First-principles data

1. elementary step RuO(CH2CHCHCH2)* + * → RuO* + CH2CHCHCH2* on Ru(0001): harmonic transition-state theory on rev-vdW-DF2 (remark: this method missed its lab check on barriers) log10 of the forward rate constant in s⁻¹ (200 °C) 6.6, log10 of the forward rate constant in s⁻¹ (300 °C) 7.8, log10 of the forward rate constant in s⁻¹ (400 °C) 8.6, log10 of the backward rate constant in s⁻¹ (300 °C, per site at unit coverages) 7.7
2. decomposition of the MoCl adsorbate to Mo and Cl adatoms on molybdenum (111): harmonic transition-state theory on rev-vdW-DF2 (remark: this method missed its lab check on barriers) log10 of the forward rate constant in s⁻¹ (200 °C) 8.5, log10 of the forward rate constant in s⁻¹ (300 °C) 9.2, log10 of the forward rate constant in s⁻¹ (400 °C) 9.7, log10 of the backward rate constant in s⁻¹ (300 °C, per site at unit coverages) 10.1
3. reaction Rh(EtCp)(chd)* → Rh(cyclo[C(CHCH3)CHCHCHCH])(chd)* + H* on Rh(211), chd: 1,3-cyclohexadiene: harmonic transition-state theory on optB88-vdW//rev-vdW-DF2 (remark: the same calculation in rev-vdW-DF2 missed its lab check on barriers) log10 of the forward rate constant in s⁻¹ (200 °C) 5.8, log10 of the forward rate constant in s⁻¹ (300 °C) 7.1, log10 of the forward rate constant in s⁻¹ (400 °C) 8.0, log10 of the backward rate constant in s⁻¹ (300 °C, per site at unit coverages) -5.1, log10 of the reaction probability per collision from the gas (300 °C) 0.0